First-principles data

## B3P in R-3m
r2SCAN meta-GGA results
density: 2.12 g/cm3
decomposition energy (negative if stable): 257 meV/atom
E_coh per atom: 5.61 eV per atom